Crystal & Symmetry & Method & Result \\
\hline
Fe$_{8}$Ga & No. 139 & r2SCAN & log-log slope of magnetic moment versus volume 0.63; bulk modulus under hydrostatic loading 161 GPa \\
KAuPSe2S & C2/m & HSE06 & calculated band gap 1.86 eV \\
BiAuO$_{2}$ & No. 11 & r2SCAN & ratio of bulk to shear moduli (K/G) 2.90; longitudinal acoustic velocity 2.94 km/s; speed of sound (transverse waves) 1.43 km/s; average elastic wave velocity v$_{m}$ 1.61 km/s; Debye temperature 184 K; minimum lattice contribution to the thermal conductivity 0.48 W/(m K) \\
BaLaPd$_{2}$Ga$_{2}$ & No. 164 & r2SCAN & bare intraband plasma frequency ħω_p 4.21 eV; smallest principal value of unscreened ħω_p 3.21 eV; position of the lowest plasmon resonance 11.51 eV; plasmonic FOM (−Re ε/Im ε) at 633 nm 0.97; total solar absorptance of an opaque surface 37 %; VLT (10 nm film) 53 % \\
C12H14O7 & P21 & r2SCAN+rVV10 & calculated band gap 4.27 eV \\
UCo & No. 199 & r2SCAN & B$_{0}$ 211 GPa \\
Ca$_{4}$RhAg$_{3}$ & No. 166 & r2SCAN & calculated band gap 0.00 eV \\
GaGeBr & No. 63 & HSE06 & calculated band gap 0.93 eV \\
Sr$_{2}$Ga$_{2}$Sn$_{3}$ & No. 12 & r2SCAN & resistivity–mean free path product along the worst axis 59.7 ×10⁻¹⁶ Ω m² \\
sanguite (KCuCl3) & P21/c & r2SCAN+rVV10 & Cu–Cl nearest-neighbor distance 2.23 Å; K–Cl nearest-neighbor distance 3.13 Å \\
B$_{2}$SeS$_{2}$ & No. 109 & r2SCAN & m$_{e}$* 0.54 mₑ \\
Na3Y2TiTe6 & C2/m & r2SCAN+rVV10 & electron effective mass for density of states calculations 3.0 mₑ; effective density of states at the conduction band edge at 300 K 1.3e+20 cm⁻³; spacing of the two lowest conduction bands in the spin channel of the CBM 0.00 eV; effective mass (holes) 3.7 mₑ; hole DOS effective mass 5.7 mₑ; effective density of states in the valence band at 300 K 3.4e+20 cm⁻³ \\
MnAu$_{4}$Zn$_{2}$ & No. 139 & r2SCAN & net magnetization 0.00 Bohr magnetons per atom \\
TlCrGe$_{2}$Cl$_{8}$ & No. 147 & r2SCAN+U+rVV10 & ΔE$_{hull}$ 40 meV atom⁻¹; ρ 3.81 g/cm^3; formation energy with SOC -1.071 eV/atom \\
ScGeTe & P4/nmm & r2SCAN & modulus of rigidity 41.7 GPa; Young's modulus 103 GPa; ν 0.24; ρ 6.09 g/cm^3; bulk modulus under hydrostatic loading 63.4 GPa; universal anisotropy index A^U 0.72 \\
BiMn2ScO6 & R3 & r2SCAN+U & volume per atom 11.7 Å^3/atom \\